1. orthorhombic AgMg2AlSe4 (Pmn21, #31): r2SCAN with spin-orbit coupling r²SCAN spin-splitting energy ΔE at the VBM 0.000 meV, VBM k-linear spin-splitting strength (r2SCAN+SOC) 0.07 eV Å, Rashba contribution to the spin texture at the valence band edge (r2SCAN) 20 %, uniaxial share of the spin texture around the valence band maximum, calculated with r2SCAN 90 %, r2SCAN overall share of valence-band-edge spins along a single axis 84 %
2. β-TeO3: DFT-HSE06 optical dielectric constant 4.13, lowest zone-centre optical mode frequency 237 cm^-1, highest Γ-point phonon frequency including LO–TO splitting 918 cm^-1
3. BiSc3Te2 (Immm): r2SCAN+rVV10 mean linear thermal expansion coefficient at 300 K within the full quasi-harmonic approximation (r2SCAN) 14.5 ×10⁻⁶ K⁻¹, percentage of the positive CTE contribution offset by negative-Grüneisen modes at 300 K (r2SCAN) 0.00 %
4. triclinic Ba24CrZr5O36 (P-1, #2): DFT-r2SCAN shear modulus 39 GPa, Young's modulus (Y) 102 GPa
5. cubic In4As3P (P-43m, #215), B in an interstitial position: r2SCAN+rVV10 partial atomic volume of a single added B atom 28.9 Å3, ΔM_tot of the cell on adding one B atom 0.00 μ_B
6. VMn3P4 (Pm): DFT-r2SCAN ΔHf -0.6 eV atom⁻¹
7. Er3Mg4 (I4/mmm), interstitial H: DFT-r2SCAN (remark: in a cell of 14 atoms) H–host binding energy for a single guest atom 0.58 eV, partial atomic volume of a single added H atom -1.1 Å3
8. (001)-oriented orthorhombic Nb7B4C4 surface (Immm, #71): DFT-r2SCAN r2SCAN-calculated energy of nondissociative adsorption of H2O -0.59 eV
9. (111)-oriented tetragonal ScCu6Si2 surface (P4/mmm, #123): DFT-r2SCAN electron work function 4.4 eV
10. (22-1)-oriented monoclinic LaC2BrO6 surface (C2/c, #15): r2SCAN+rVV10 electron affinity (semilocal DFT) 3.65 eV, semilocal IP 7.42 eV
11. (110)-oriented orthorhombic KCdCl3 surface (Pnma, #62): r2SCAN+rVV10 surface formation energy 0.4 J/m2
12. 2H-TaS2, NSP calculation: r2SCAN+rVV10 density 7.00 g cm⁻³, Fermi-level density of states 0.757 per eV per atom; vs lab value: TaS2 (hexagonal, P63/mmc): density 6.86 g/cm³